When hexagonal SnCr6Ti6Ge5 in P-6 is calculated with DFT-r2SCAN, the calculated density is 6.39 g cm⁻³, the energy relative to competing phases is 72 meV atom⁻¹, the crystal binding energy relative to isolated atoms is 4.35 eV per atom and the electronic DOS g(EF) is 0.44 per eV per atom.